Simulation summary

Within RPBE//rev-vdW-DF2, Si2H6 adsorbed on Mo(321) (remark: the same calculation in rev-vdW-DF2 missed its lab check on binding energies; some starts fell apart, so it may be short-lived) is found to have a harmonic free energy of adsorption at 10 Pa (200 °C) of -0.70 eV, a harmonic free energy of adsorption at 10 Pa (300 °C) of -0.44 eV and a harmonic free energy of adsorption at 10 Pa (400 °C) of -0.19 eV.

Al(CH$_{3}$)$_{2}$F adsorbed at the Al-terminated γ-TiAl(110) surface was studied in r2SCAN+rVV10//rev-vdW-DF2 (remark: the same calculation in rev-vdW-DF2 missed its lab check on binding energies; the slab's lower magnetic state isn't used), where its harmonic free energy of adsorption at 10 Pa (200 °C) equals -0.27 eV, its harmonic free energy of adsorption at 10 Pa (300 °C) equals 0.01 eV and its harmonic free energy of adsorption at 10 Pa (400 °C) equals 0.29 eV.

BH$_{2}$N(C(CH$_{3}$)(NCH$_{3}$))(CH$_{3}$) adsorbed on the Ru(10$\bar{1}$5) surface was studied in r2SCAN+rVV10//rev-vdW-DF2 (remark: the same calculation in rev-vdW-DF2 missed its lab check on binding energies), where its harmonic free energy of adsorption at 10 Pa (200 °C) equals -2.61 eV, its harmonic free energy of adsorption at 10 Pa (300 °C) equals -2.28 eV and its harmonic free energy of adsorption at 10 Pa (400 °C) equals -1.95 eV.

Al(N(CH$_{3}$)$_{2}$)F$_{2}$ fragment on the aluminum-terminated Al$_{3}$Ti(110) surface was studied in r2SCAN+rVV10//rev-vdW-DF2 (remark: the same calculation in rev-vdW-DF2 missed its lab check on binding energies), where its harmonic free energy of adsorption at 10 Pa (200 °C) equals -1.33 eV, its harmonic free energy of adsorption at 10 Pa (300 °C) equals -1.05 eV and its harmonic free energy of adsorption at 10 Pa (400 °C) equals -0.77 eV.

Mo(N(CH3)2)4 adsorbed on Mo/Si-terminated tetragonal MoSi2(110) was studied in r2SCAN+rVV10//rev-vdW-DF2 (remark: the same calculation in rev-vdW-DF2 missed its lab check on binding energies), where its harmonic free energy of adsorption at 10 Pa (200 °C) equals -2.38 eV, its harmonic free energy of adsorption at 10 Pa (300 °C) equals -1.98 eV and its harmonic free energy of adsorption at 10 Pa (400 °C) equals -1.58 eV.

CH$_{3}$NCHC(CH$_{2}$)OH on Ni-terminated δ-Ni$_{2}$Si(100), axes b < a < c was studied in rev-vdW-DF2 (remark: this method missed its lab check on binding energies), where its harmonic free energy of adsorption at 10 Pa (200 °C) equals -0.66 eV, its harmonic free energy of adsorption at 10 Pa (300 °C) equals -0.38 eV and its harmonic free energy of adsorption at 10 Pa (400 °C) equals -0.10 eV.

AlH(N(CH$_{3}$)$_{2}$)2/NiAl(110) (Al/Ni-terminated) was studied in rev-vdW-DF2 (remark: this method missed its lab check on binding energies), where its harmonic free energy of adsorption at 10 Pa (200 °C) equals -1.12 eV, its harmonic free energy of adsorption at 10 Pa (300 °C) equals -0.81 eV and its harmonic free energy of adsorption at 10 Pa (400 °C) equals -0.50 eV.

adsorbed SiF$_{2}$I$_{2}$ on Si-terminated Mo$_{3}$Si(110) was studied in optB88-vdW//rev-vdW-DF2 (remark: the same calculation in rev-vdW-DF2 missed its lab check on binding energies; some starts fell apart, so it may be short-lived), where its harmonic free energy of adsorption at 10 Pa (200 °C) equals -0.42 eV, its harmonic free energy of adsorption at 10 Pa (300 °C) equals -0.16 eV and its harmonic free energy of adsorption at 10 Pa (400 °C) equals 0.10 eV.

Within RPBE//rev-vdW-DF2, the Si-terminated C49-TiSi$_{2}$(021) slab (cell edges a < c < b) with adsorbed SiCl$_{2}$ (remark: the same calculation in rev-vdW-DF2 missed its lab check on binding energies) is found to have a harmonic free energy of adsorption at 10 Pa (200 °C) of -0.18 eV, a harmonic free energy of adsorption at 10 Pa (300 °C) of 0.08 eV and a harmonic free energy of adsorption at 10 Pa (400 °C) of 0.33 eV.

adsorbed CH$_{3}$I on Si-terminated CoSi$_{2}$(111) was studied in r2SCAN+rVV10//rev-vdW-DF2 (remark: the same calculation in rev-vdW-DF2 missed its lab check on binding energies), where its harmonic free energy of adsorption at 10 Pa (200 °C) equals 0.46 eV, its harmonic free energy of adsorption at 10 Pa (300 °C) equals 0.68 eV and its harmonic free energy of adsorption at 10 Pa (400 °C) equals 0.90 eV.

Within rev-vdW-DF2, the CH$_{3}$I adsorbate on Ir(111) (remark: this method missed its lab check on binding energies) is found to have a harmonic free energy of adsorption at 10 Pa (200 °C) of 0.09 eV, a harmonic free energy of adsorption at 10 Pa (300 °C) of 0.31 eV and a harmonic free energy of adsorption at 10 Pa (400 °C) of 0.53 eV.

adsorbed Al(C$_{2}$H$_{5}$)$_{2}$Br on Al-terminated Al$_{3}$Ta(110) was studied in optB88-vdW//rev-vdW-DF2 (remark: the same calculation in rev-vdW-DF2 missed its lab check on binding energies; some starts fell apart, so it may be short-lived), where its harmonic free energy of adsorption at 10 Pa (200 °C) equals -0.33 eV, its harmonic free energy of adsorption at 10 Pa (300 °C) equals -0.05 eV and its harmonic free energy of adsorption at 10 Pa (400 °C) equals 0.23 eV.

the Rh(C$_{2}$H$_{4}$)$_{2}$(acac) adsorbate on Rh(211) (acac: acetylacetonate) was studied in optB88-vdW//rev-vdW-DF2 (remark: the same calculation in rev-vdW-DF2 missed its lab check on binding energies), where its harmonic free energy of adsorption at 10 Pa (200 °C) equals -1.29 eV, its harmonic free energy of adsorption at 10 Pa (300 °C) equals -0.97 eV and its harmonic free energy of adsorption at 10 Pa (400 °C) equals -0.66 eV.

Within r2SCAN+rVV10//rev-vdW-DF2, HCl adsorbed on Si-terminated TiSi(210) (axes b < c < a) (remark: the same calculation in rev-vdW-DF2 missed its lab check on binding energies) is found to have a harmonic free energy of adsorption at 10 Pa (200 °C) of 0.50 eV, a harmonic free energy of adsorption at 10 Pa (300 °C) of 0.71 eV and a harmonic free energy of adsorption at 10 Pa (400 °C) of 0.90 eV.

the cyclo-C(CH$_{2}$CH$_{3}$)CH$_{2}$CH$_{2}$CH$_{2}$CH adsorption structure on IrAl(110) with Al/Ir surface termination was studied in rev-vdW-DF2 (remark: this method missed its lab check on binding energies), where its harmonic free energy of adsorption at 10 Pa (200 °C) equals 0.15 eV, its harmonic free energy of adsorption at 10 Pa (300 °C) equals 0.44 eV and its harmonic free energy of adsorption at 10 Pa (400 °C) equals 0.72 eV.

Zn(C2H5)F adsorbed on W(110) was studied in rev-vdW-DF2 (remark: this method missed its lab check on binding energies; an adsorbate has partly split), where its harmonic free energy of adsorption at 10 Pa (200 °C) equals -0.88 eV, its harmonic free energy of adsorption at 10 Pa (300 °C) equals -0.65 eV and its harmonic free energy of adsorption at 10 Pa (400 °C) equals -0.41 eV.